{"formula": "Rh4CuAl5", "sg": "P4/mmm", "xc": "PBEsol", "volume [Å³ per atom]": 13.1}
{"formula": "NbFeAs", "sg": "P-62m", "xc": "LDA", "remark": "not the ground state", "density of states within about 0.2 eV of the Fermi level [states/eV per atom]": 0.908, "spin polarisation near the Fermi level [%]": 18.43, "shear modulus (Hill average) [GPa]": 97.67, "Young's modulus (Hill average) [GPa]": 258.5, "elastic constant C11 [GPa]": 368.6, "elastic constant C12 [GPa]": 160.4}
{"formula": "cubic ZrCu3S4", "sg": "P-43m", "case": "(001) biaxial strain, ε = -1.5%", "xc": "r2SCAN", "density of states within about 0.2 eV of the Fermi level [states/eV per atom]": 0.991, "energy relative to the unstrained cell [meV/atom]": 2.870, "mean in-plane stress, positive in tension [GPa]": -1.394}
{"formula": "monoclinic PbSnHgSe3", "sg": "P21/m", "xc": "mBJ", "hole mass (harmonic mean over directions) [m_e]": 0.526}